Calculated properties

optB88-vdW//rev-vdW-DF2 gives CH₃CH₂CH₃ adsorbed on the Cu(111) surface (remark: the same calculation in rev-vdW-DF2 missed its lab check on binding energies) a harmonic free energy of adsorption at 10 Pa (200 °C) of 0.66 eV, a harmonic free energy of adsorption at 10 Pa (300 °C) of 0.87 eV and a harmonic free energy of adsorption at 10 Pa (400 °C) of 1.08 eV.
rev-vdW-DF2 gives C2H2 adsorbed on Rh(111) (remark: this method missed its lab check on binding energies) a harmonic free energy of adsorption at 10 Pa (200 °C) of -1.62 eV, a harmonic free energy of adsorption at 10 Pa (300 °C) of -1.36 eV and a harmonic free energy of adsorption at 10 Pa (400 °C) of -1.11 eV.
optB88-vdW//rev-vdW-DF2 predicts that HBr adsorbed on Mo/N-terminated β-Mo2N(001) (remark: the same calculation in rev-vdW-DF2 missed its lab check on binding energies; some starts fell apart, so it may be short-lived) has a harmonic free energy of adsorption at 10 Pa (200 °C) of 0.46 eV, a harmonic free energy of adsorption at 10 Pa (300 °C) of 0.67 eV and a harmonic free energy of adsorption at 10 Pa (400 °C) of 0.88 eV.
r²SCAN+rVV10//rev-vdW-DF2 gives Hhfac adsorbed on Al-terminated θ-CuAl2(001) (Hhfac: hexafluoroacetylacetone (enol)) (remark: the same calculation in rev-vdW-DF2 missed its lab check on binding energies) a harmonic free energy of adsorption at 10 Pa (200 °C) of -1.78 eV, a harmonic free energy of adsorption at 10 Pa (300 °C) of -1.47 eV and a harmonic free energy of adsorption at 10 Pa (400 °C) of -1.16 eV.